Simulation summary

We ran DFT-r2SCAN on RbZr2N3 [P-3m1] and found that its ρ is 5.78 g/cm³, its energy relative to competing phases is -77 meV per atom and its atomization energy per atom is 5.91 eV per atom.